Ga₅N₂P₃(100) [Imm2], film 5.4 angstroms in thickness / r²SCAN+D3(BJ) / surface energy: 1.13 J/m²
Mg3WPt12 [P4/mmm], neutral Pt vacancy (site 2 of 5), 32-atom cell / r2SCAN meta-GGA / near-Fermi-level density of states (DOS, window half-width ≈ 0.4 eV): 0.644 states/eV per atom
Ca₃V₂O₈ [C2/m] / r2SCAN meta-GGA / volume per atom: 13.0 Å³ per atom
AuZn4Ga [P4/mmm], Ge substituting for Ga, 1 in 4 / DFT (PBEsol) / near-Fermi-level density of states (DOS, window half-width ≈ 0.4 eV): 0.238 states/eV per atom
LaZrPd₂, (110) surface slab, ~7 Å thick, indexed on the ordered crystal's axes / SCAN+rVV10 / work function Φ: 3.15 eV
BaRuIrAs2 [I-4m2] / r²SCAN+SOC / near-Fermi-level density of states (DOS, window half-width ≈ 0.2 eV): 0.411 states/eV per atom
Rh₂Co₅RuNi₄ [Cm] / SevenNet-0 (machine-learned potential) / volume per atom: 11.7 Å³ per atom
VMoRu [P4/nmm] / r2SCAN meta-GGA / length of lattice vector a: 3.031 Å / c-axis length: 9.277 Å / density: 9.665 g cm⁻³ / average nearest-neighbor distance: 2.556 Å / shortest interatomic distance d_min: 2.514 Å